First-principles data

With PET-OMat-S (machine-learned potential), we obtain for Cs2PbSnCl6 in P4/mmm a bulk modulus B0 of 22 GPa.